Calculated properties

Within LDA, Ni3Si4 (C2/m) is found to have a density of states within about 0.2 eV of the Fermi energy of 0.335 states/eV per atom. Within r²SCAN, the Rh5Pt(110) surface (P4/mmm) (3.8 Å thick layer) is found to have a density of states within about 0.2 eV of the Fermi energy of 2.112 states/eV per atom. Within r²SCAN, Y3Rh2Sn (P4/mmm) is found to have a density of states within about 0.2 eV of the Fermi energy of 0.460 states/eV per atom. the V4SbSe8(001) surface (F-43m) (15.3 Å thick layer) was studied in PBEsol, where its density of states within about 0.2 eV of the Fermi energy equals 0.539 states/eV per atom, its spin polarization near E_F equals -28.70 % and its max. atomic spin moment m_s equals 1.009 μB. Within HISS, TiNi2CuAl2 (Amm2) is found to have a density of states within about 0.2 eV of the Fermi energy of 0.439 states/eV per atom. Within HSE06, the LaZnAsN(11-20) surface (P63mc) (4.0 Å thick layer) is found to have a density of states within about 0.2 eV of the Fermi energy of 0.682 states/eV per atom. Within r²SCAN, the Co2Ni(110) surface (I4/mmm) (3.4 Å thick layer) is found to have a density of states within about 0.2 eV of the Fermi energy of 0.799 states/eV per atom, a spin polarization near E_F of -61.63 % and a max. atomic spin moment m_s of 1.976 μB. the LaIrGe2Si(100) surface (I4mm) (8.8 Å thick layer) was studied in r²SCAN, where its density of states within about 0.2 eV of the Fermi energy equals 0.500 states/eV per atom. Zr3Au2In (P4/mmm) was studied in r²SCAN, where its density of states within about 0.2 eV of the Fermi energy equals 0.851 states/eV per atom. Within r2SCAN+SOC, the KZrTe2(11-20) surface (R3m) (8.1 Å thick layer) is found to have a density of states within about 0.2 eV of the Fermi energy of 0.603 states/eV per atom. Within r²SCAN, a (110) film of Sc3RuAg2 (ca. 9 Å thick, in the ordered crystal's own setting) is found to have a density of states within about 0.2 eV of the Fermi energy of 0.806 states/eV per atom. Within r²SCAN, the LaRhP(11-20) surface (P63/mmc) (8.2 Å thick layer) is found to have a density of states within about 0.2 eV of the Fermi energy of 0.866 states/eV per atom. Within EV93, the TiVN(11-20) surface (P3m1) (8.7 Å thick layer) is found to have a density of states within about 0.2 eV of the Fermi energy of 0.601 states/eV per atom, a spin polarization near E_F of 3.76 % and a max. atomic spin moment m_s of 0.754 μB. Nb2Au (P4/nmm) was studied in PBEsol, where its density of states within about 0.2 eV of the Fermi energy equals 0.835 states/eV per atom. Within HSE06, the ScRuSi(10-10) surface (P-62m) (11.9 Å thick layer) is found to have a density of states within about 0.2 eV of the Fermi energy of 0.270 states/eV per atom. Within HSE06, the Mg2RhAu(110) surface (P4/mmm) (13.7 Å thick layer) is found to have a density of states within about 0.2 eV of the Fermi energy of 0.268 states/eV per atom. Within LDA, the Nb2Co2In(100) surface (P4/mbm) (7.0 Å thick layer) is found to have a density of states within about 0.2 eV of the Fermi energy of 0.999 states/eV per atom. Within HSEsol, the (100) surface of Sr2Au2Al (Fdd2) (8.1 Å film) is found to have a density of states within about 0.2 eV of the Fermi energy of 0.412 states/eV per atom. the Zr2Co2Sn(100) surface (Cmmm) (5.8 Å thick layer) was studied in v2-sregTM, where its density of states within about 0.2 eV of the Fermi energy equals 0.953 states/eV per atom. The (100) surface of Pd8AgZn2 (C2/m) (19.6 Å film) was studied in r²SCAN, where its density of states within about 0.2 eV of the Fermi energy equals 0.734 states/eV per atom. The (001) surface of Pd5AuIn6 (P2/m) (14.0 Å film) was studied in HSEsol, where its density of states within about 0.2 eV of the Fermi energy equals 0.277 states/eV per atom. The (001) surface of Pd7ZnSb2As2 (I4/mmm) (14.9 Å film) was studied in HSE06 (remark: doubtful), where its density of states within about 0.2 eV of the Fermi energy equals 0.377 states/eV per atom. TiWGe4 (F222) was studied in BEEF-vdW, where its density of states within about 0.2 eV of the Fermi energy equals 0.409 states/eV per atom. the Sc5MnCu4(110) surface (P4/mmm) (9.0 Å thick layer) was studied in HSE06, where its density of states within about 0.2 eV of the Fermi energy equals 0.634 states/eV per atom, its spin polarization near E_F equals -4.28 % and its max. atomic spin moment m_s equals 4.170 μB.